Simulation summary

LDA + Kubo-Greenwood on PBEsol geometries gives a random distribution of Si on the Co sublattice of cobalt (P63/mmc) (defect-to-lattice-site ratio 3.1:100, initial spin moments aligned parallel, no thermal displacements, directional average) (remark: not checked against measurements; the extrapolation to zero broadening is over 20% unsure; functionals differ widely on it) a spin-resolved residual resistivity for spin aligned with the starting magnetization of 14 μΩ·cm and a spin-resolved residual resistivity for spin opposite to the starting magnetization of 65 μΩ·cm.